Computed values

crystal & case & functional & net Bader charge of the reacting Bi atom at the saddle point [e] & net Bader charge of the reacting Ga atom at the saddle point [e] & net Bader charge of the reacting H atom at the saddle point [e] & net Bader charge of the reacting C atom at the saddle point [e] \\
\hline
GaAs (110) surface, otherwise clean & reaction CH3* + H* → CH4(g) (recombinative desorption) at two bonded surface atoms (Ga-CH3 and Bi-H), in-plane supercell area 1.35 nm² & r2SCAN+rVV10 & -0.10 & 0.80 & -0.10 & -0.37 \\